We ran r2SCAN on the (111) face of PPt3Y (space group P4mm) (remark: on the Pt side of (111), S next to Y, H to Pt) and found that its r2SCAN E_act for H2S_ads dissociation is 0.01 eV and its transition-state energy ETS for dissociative adsorption of H2S (r²SCAN) is -0.752 eV.

When the (301) surface of Pd8Bi (space group I4/mmm) is calculated with r2SCAN (remark: on (301), next to Pd), the r2SCAN E_act for H2S_ads dissociation is 0.11 eV, the DFT-r2SCAN energy of side-by-side H2S dissociation products is -1.80 eV and the transition-state energy ETS for dissociative adsorption of H2S (r²SCAN) is -0.708 eV.

We ran r2SCAN on the (11-21) face of Ga3Pd2Sr (space group P6/mmm) (remark: on (11−21), S next to Sr, H to Pd) and found that its r2SCAN E_act for H2S_ads dissociation is 0.31 eV and its transition-state energy ETS for dissociative adsorption of H2S (r²SCAN) is -0.192 eV.

When the (102) surface of Cr3Pd13 (space group I4/mmm) is calculated with r2SCAN (remark: on (102), S next to Cr and Pd, H to Pd), the r2SCAN E_act for H2S_ads dissociation is 0.00 eV and the transition-state energy ETS for dissociative adsorption of H2S (r²SCAN) is -0.787 eV.

We ran r2SCAN on the (001) face of AsInPd5 (space group P4/mmm) (remark: on (001), nearest to Pd) and found that its r2SCAN E_act for H2S_ads dissociation is 0.14 eV, its transition-state energy ETS for dissociative adsorption of H2S (r²SCAN) is -0.37 eV and its DFT-r2SCAN energy of side-by-side H2S dissociation products is -0.77 eV.

We ran r2SCAN on the (0001) surface of Hf2Pd3Zn (space group P-3m1) (remark: on (0001), S next to Hf, H to Hf and Pd) and found that its r2SCAN E_act for H2S_ads dissociation is 0.12 eV and its transition-state energy ETS for dissociative adsorption of H2S (r²SCAN) is -0.548 eV.

We ran r2SCAN on the (104) face of Ni3RuSc4 (space group P4/mmm) (remark: on (104), S next to Ru and Sc, H to Sc) and found that its r2SCAN E_act for H2S_ads dissociation is 0.00 eV.

When the (100) surface of PdGa (space group P213) is calculated with r2SCAN (remark: on (100), S next to Ga and Pd, H to Pd), the r2SCAN E_act for H2S_ads dissociation is 0.58 eV, the activation barrier Ea for dissociative adsorption of H2S(g) calculated with the r2SCAN functional is 0.07 eV, the DFT-r2SCAN energy of side-by-side H2S dissociation products is -0.57 eV and the transition-state energy ETS for dissociative adsorption of H2S (r²SCAN) is 0.068 eV.